Calculated properties

With RPBE//rev-vdW-DF2, we obtain for CH<sub>2</sub>CCH adsorbed on the Al/Ir termination of IrAl(110) (remark: the same calculation in rev-vdW-DF2 missed its lab check) a formation energy referenced to gas-phase CH<sub>4</sub> and H<sub>2</sub> of 3.83 eV. Calculations on Ru(CH<sub>2</sub>CHCHCHCHCH)(CO)<sub>3</sub> (with cyclic CH<sub>2</sub>CHCHCHCHCH) adsorbed on the Ru(10-11) slab with rev-vdW-DF2 (remark: this method missed its lab check; some starts fell apart, so it may be short-lived) yield a formation energy relative to Ru(s), CH<sub>4</sub>(g), H<sub>2</sub>O(g) and H<sub>2</sub>(g) of 7.69 eV. Calculations on acac adsorbed on Rh(211) (acac: acetylacetonate) with optB88-vdW//rev-vdW-DF2 (remark: the same calculation in rev-vdW-DF2 missed its lab check) yield a formation energy taking CH<sub>4</sub>(g), H<sub>2</sub>O(g) and H<sub>2</sub>(g) as reference states of 3.45 eV. Calculations on V_O defect in the interface region of a-HfO<sub>2</sub> on a-Al<sub>2</sub>O<sub>3</sub> (4.1 Å from interface 2 on the amorphous HfO<sub>2</sub> side, bonded to 3 Hf atoms, E<sub>F</sub> at the valence-band top of amorphous HfO<sub>2</sub>, relative to molecular O<sub>2</sub>) with HISS (remark: one site in one model; a lower structure may be missing; not checked against measurements) yield a defect formation energy E<sub>f</sub> for q = +2 of -4.23 eV. With DFT-HSE06, we obtain for oxygen interstitial (O_i) in amorphous InGaZnO<sub>4</sub> (at a site where it rests at charge 0 as a peroxide ion, with O bonded to Ga at 1.91 Å, Ga at 2.08 Å, and O bonded to Zn at 2.00 Å, In at 2.17 Å, Fermi level at the conduction band minimum, against ½O2) (remark: a learned potential made the glass; not checked against measurements, and a related check on crystals missed; one site in one model; includes a lasting rearrangement of the glass) an E^f (q = -2) of -0.97 eV. Calculations on SiI2N(C(CH3)(NCH3))(CH3) adsorbed on Si-terminated MnP-type RhSi(011) (axes b < a < c) with rev-vdW-DF2 (remark: this method missed its lab check; some starts fell apart, so it may be short-lived) yield a formation energy relative to CH<sub>4</sub>(g), NH<sub>3</sub>(g), SiH<sub>4</sub>(g), HI(g) and H<sub>2</sub>(g) of -0.28 eV. With optB88-vdW//rev-vdW-DF2, we obtain for Co(CO)<sub>2</sub>(NO) adsorbed on the Co/Si termination of CoSi(100) (remark: the same calculation in rev-vdW-DF2 missed its lab check; some starts fell apart, so it may be short-lived) a formation energy w.r.t. Co(s) + CH<sub>4</sub>(g) + H<sub>2</sub>O(g) + NH<sub>3</sub>(g) + H<sub>2</sub>(g) of 3.73 eV. Calculations on a Se vacancy near the interface of h-BN on monolayer WSe2 (1.6 Å into the monolayer WSe2 from interface 2, at a site bonded to 3 W, Fermi level at the VBM of monolayer WSe2, against trigonal Se) with HISS (remark: one site in one model; not converged with the cell's size; not checked against measurements) yield a defect formation energy E<sub>f</sub> for q = 0 of 3.17 eV and a defect formation energy E<sub>f</sub> for q = -1 of 4.37 eV. Calculations on adsorbed CCF<sub>3</sub> on Ir(111) with optB88-vdW//rev-vdW-DF2 (remark: the same calculation in rev-vdW-DF2 missed its lab check) yield a formation energy taking CH<sub>4</sub>(g), HF(g) and H<sub>2</sub>(g) as reference states of 2.72 eV. Calculations on CH2C adsorbed on Si-terminated Mo3Si(110) with r2SCAN+rVV10//rev-vdW-DF2 (remark: the same calculation in rev-vdW-DF2 missed its lab check) yield a formation energy referenced to gas-phase CH<sub>4</sub> and H<sub>2</sub> of 2.50 eV. With DFT-HSE06, we obtain for a silicon vacancy close to the Si(110)/SiO<sub>2</sub> interface (on the Si side, 4.7 Å from interface 1, site with 4 Si nearest neighbors, Fermi level at the Si valence band maximum, Si reservoir) (remark: one site in one model; a nearby site is lower; a lower state of another sort isn't counted; not checked against measurements) a defect formation energy E<sub>f</sub> for q = +2 of 4.44 eV and a defect formation energy E<sub>f</sub> for q = +1 of 4.20 eV. With DFT-r2SCAN, we obtain for F occupying the oxygen site in amorphous 3:1:1 In-Ga-Zn oxide (O site originally coordinated by two Zn (2.00, 2.06 Å) and two In (2.12, 2.21 Å), Fermi level at the CBM, relative to ½F<sub>2</sub> and ½O<sub>2</sub>) (remark: a learned potential made the glass; not checked against measurements; one site in one model; in a larger cell the conduction band may take its electrons) an E^f (q = -1) of 0.61 eV. With r2SCAN+rVV10//rev-vdW-DF2, we obtain for surface-bound RuO on aluminum-terminated RuAl(100) (remark: the same calculation in rev-vdW-DF2 missed its lab check) a formation energy (reference species: Ru(s), H<sub>2</sub>O(g), H<sub>2</sub>(g)) of 1.09 eV. With RPBE//rev-vdW-DF2, we obtain for ring-closed C(CH<sub>2</sub>CH<sub>3</sub>)CH<sub>2</sub>CH<sub>2</sub>CHCH adsorbed on the silicon-terminated (111) face of CoSi<sub>2</sub> (remark: the same calculation in rev-vdW-DF2 missed its lab check) a formation energy referenced to gas-phase CH<sub>4</sub> and H<sub>2</sub> of 7.41 eV. Calculations on adsorbed ZnCl on W(110) with optB88-vdW//rev-vdW-DF2 (remark: the same calculation in rev-vdW-DF2 missed its lab check) yield a formation energy (reference species: Zn(s), HCl(g), H<sub>2</sub>(g)) of -1.92 eV. Calculations on Al(N(CH3)2)(CH3) adsorbed on Al-terminated Al3Ta(110) with RPBE//rev-vdW-DF2 (remark: the same calculation in rev-vdW-DF2 missed its lab check) yield a formation energy relative to Al(s), CH<sub>4</sub>(g), NH<sub>3</sub>(g) and H<sub>2</sub>(g) of 2.07 eV. Calculations on self-trapped holes (a peroxide at charge +2) in amorphous In-Ga-Zn oxide (In:Ga:Zn = 2:3:1) (on atoms within a few Å of an O site at the top of the valence band, originally bonded to Ga at 1.79 Å, In at 2.06 Å, Fermi level at the conduction band minimum, against the perfect film) with DFT-HSE06 (remark: a learned potential made the glass; not checked against measurements, and a related check on crystals missed; one site in one model) yield an E^f (q = +2) of 2.90 eV. With r2SCAN+rVV10//rev-vdW-DF2, we obtain for CH2NH2 adsorbed on Ni(111) (remark: the same calculation in rev-vdW-DF2 missed its lab check) a formation energy taking CH<sub>4</sub>(g), NH<sub>3</sub>(g) and H<sub>2</sub>(g) as reference states of 0.66 eV. With DFT-r2SCAN, we obtain for a Ge vacancy near the interface of pseudomorphic Si0.75Ge0.25 on Si(001) (0.7 Å into the Si0.75Ge0.25 from interface 1, at a site bonded to 4 Si, Fermi level at the VBM of Si0.75Ge0.25, against Ge) (remark: one site in one model; the defect moves or rebonds away from this site; not checked against measurements) a defect formation energy E<sub>f</sub> for q = -1 of 3.69 eV. Calculations on adsorbed MoO<sub>2</sub>(C<sub>2</sub>H<sub>4</sub>)Cl on Mo(110) with r2SCAN+rVV10//rev-vdW-DF2 (remark: the same calculation in rev-vdW-DF2 missed its lab check) yield a formation energy w.r.t. Mo(s) + CH<sub>4</sub>(g) + HCl(g) + H<sub>2</sub>O(g) + H<sub>2</sub>(g) of -3.20 eV. With rev-vdW-DF2, we obtain for surface-bound SiH<sub>2</sub>F on silicon-terminated NiSi<sub>2</sub>(111) (remark: this method missed its lab check) a formation energy taking HF(g), SiH<sub>4</sub>(g) and H<sub>2</sub>(g) as reference states of -1.74 eV. With DFT-r2SCAN, we obtain for interstitial O in amorphous In-Zn oxide (In:Zn = 5:1) (at a site where it rests at charge 0 as a peroxide ion, with O bonded to In at 2.24 Å, In at 2.26 Å, In at 2.48 Å, and O bonded to Zn at 1.99 Å, In at 2.16 Å, In at 2.47 Å, Fermi level at the conduction band minimum, against ½O2) (remark: a learned potential made the glass; not checked against measurements, and a related check on crystals missed; a single hole may be bound too weakly; one site in one model; a lower form of another sort isn't counted) an E^f (q = -1) of 0.13 eV. Calculations on a substitutional nitrogen impurity (N_O) in an amorphous oxide of In and Ga in the atomic ratio 1:2 (site: O, original coordination: 2 Ga (1.84, 1.88 Å) + 1 In (2.17 Å), Fermi level: CBM, reference states: ½N<sub>2</sub> and ½O<sub>2</sub>) with HSE06 (relaxed in HSE06) (remark: a learned potential made the glass; not checked against measurements, and a related check on crystals missed; one site in one model; includes a lasting rearrangement of the glass) yield an E^f (q = +1) of 5.47 eV. With DFT-HSE06, we obtain for an oxygen vacancy close to the interface between amorphous Al<sub>2</sub>O<sub>3</sub> and (-201) β-Ga<sub>2</sub>O<sub>3</sub> (1.9 Å into the amorphous Al2O3 from interface 2, at a site bonded to 3 Al, Fermi level at the VBM of β-Ga2O3, against O2 molecules) (remark: one site in one model; a lower structure may be missing; not checked against measurements) a defect formation energy E<sub>f</sub> for q = +2 of -2.52 eV.